crystal & symmetry & system & theory & remark & result \\
\hline
alpha-cristobalite SiO$_2$ (101) surface carrying 4.9 × 10¹⁴ single silanols/cm² & - & band of the scissor of CH2 bonded to C and Mo (one mode per cell) at the reacting site after the step O-MoCl4* + AlEt3 → O-MoEtCl3* + AlEt2Cl (earlier: MoCl5 binds at O-H and loses Cl as HCl), 1.6 nm² cell & DFT (PBEsol) & not checked against measurements; another conformer than in r2SCAN+rVV10; the product may have lower forms & IR intensity per cell with the field normal to the surface 4.6 km/mol \\
Ruddlesden-Popper Ba4Ti3O10 & - & stress-free, space group Fmm2, the ideal Ruddlesden-Popper cell's axes a ≤ b, single domain at 0 K and fixed strain & DFT (PBEsol) & the same calculation in r2SCAN+rVV10 missed its lab check; functionals disagree over twofold along one direction; the cell is polar, so this may be a frozen ferroelectric's response & static dielectric constant along a 58.8; b-axis static dielectric constant 58.8; static dielectric constant along c 39.1 \\
fluorinated monoclinic HfO$_2$(-111) with a surface F density of 18.3 × 10¹⁴ cm⁻² & - & C atom (bonded to 3 H and C; C-C 1.50 Å) of intact adsorbed Si(OEt)4, coverage 0.76 per nm² & r2SCAN ΔSCF on r2SCAN+rVV10 geometries & its lab check passed, but had no case like this; the surface is metastable, as it has a lower form; a bond of the surface opens & C 1s BE (vs. E$_{vac}$ of the adsorbate-free surface, one-point calibration to experiment) 291.08 eV \\
cubic TaC & #225 & vacancy-assisted Os migration, on Ta's site, paired with a vacancy of Ta & r2SCAN meta-GGA & - & osmium Bader net charge in the minimum-energy state 0.73 e; Os magnetic moment in the lowest-energy configuration 0 μB; defect relaxation volume in the ground state -3.7 Å^3; minimum Os-C distance in the ground state 2.19 Å \\
amorphous Ga-Zn oxide (Ga:Zn = 5:1) & - & O atom (bonded to 4 Ga; 3.08 Å from the defect) at an O vacancy holding one H (charge -1; as H on metal; the missing O was bonded to 3 Ga; nearest metals Ga at 1.6 Å, Ga at 1.7 Å, Ga at 2.1 Å, Ga at 3.2 Å and Ga at 3.6 Å) & HSE06 on r2SCAN geometries & such values missed their lab check; a learned potential made the glass; metals trap two of the electrons; the sign means little, as η is near 1 & ¹⁷O quadrupole coupling constant (C_Q) -2.19 MHz \\
amorphous oxide of In and Zn in the atomic ratio 2:1 & - & O atom (bonded to 2 In and 1 Zn at 1.96 to 2.18 Å), defect-free, quenched sample 8 & r2SCAN meta-GGA & such values missed their lab check; a learned potential made the glass & ¹⁷O quadrupole coupling constant (C_Q) -4.72 MHz; η$_Q$ 0.89 \\
WCl$_5$ + GeH$_4$ → WHCl$_4$ + GeH$_3$Cl (gas-phase ligand exchange) & - & - & r2SCAN-D4//ωB97X-D3(BJ) & not checked against measurements; strong spin-orbit coupling is left out & enthalpy change from reactants to products at 298 K 28.1 kJ mol⁻¹ \\
MgO & - & Mg-site Fe (FeMg), charge 0, spin 2, about C2h symmetry, nucleus: Mg with 6 O at 2.06 to 2.11 Å, 4.21 Å from the atom with the most spin, mean of 4 alike & DD-PBE0 on HSE06 geometries & the isotropic part lacks core polarization & ²⁵Mg isotropic hyperfine coupling constant -0.42 MHz; anisotropic ²⁵Mg hyperfine coupling constant b (A∥ = a + 2b) -0.09 MHz \\
adsorbate-free α-Al$_2$O$_3$(0001) & - & band of the rock of CH3 bonded to Si (the highest in wavenumber of 4 such; 3 modes per cell) at the reacting site after the step SiMe3Cl → SiMe3* + Cl*, 1.4 nm² cell & DFT (PBEsol) & such values missed their lab check in r2SCAN+rVV10; other bonds also changed, which the equation doesn't show; the product may have lower forms & intensity-weighted band centre (harmonic) 830 1/cm \\
amorphous In-Zn oxide (In:Zn = 1:2) & - & O atom (bonded to 1 In and 3 Zn; 3.33 Å from the defect) at an O vacancy (charge 0; the missing O was bonded to 4 Zn; nearest metals Zn at 1.4 Å, Zn at 1.6 Å, Zn at 1.7 Å, Zn at 2.3 Å and Zn at 3.1 Å) & r2SCAN meta-GGA & such values missed their lab check; a learned potential made the glass & ¹⁷O quadrupole coupling constant (C_Q) -1.44 MHz; η$_Q$ 0.50 \\
α-In$_2$Se$_3$-type monolayer of AlInTe$_3$ (Te-Al-Te-In-Te from the bottom) & - & the polar form is the one with its fourfold metal below, in the reversed form with its fourfold metal above, on the polar form's lattice & DFT (PBEsol) & not checked against measurements & out-of-plane electrostatic potential difference Δφ, vacuum above minus below 1.078 V \\
interstitial S atom beneath the Mo(111) surface & - & 1.9 S atoms/nm², most stable site 2.15 to 4.3 Å deep & rev-vdW-DF2 & metastable, as a structure with a displaced host atom lies over 1 eV lower & maximal displacement magnitude among host atoms 0.82 Å; host-lattice distortion energy E$_{dist}$ 3.71 eV \\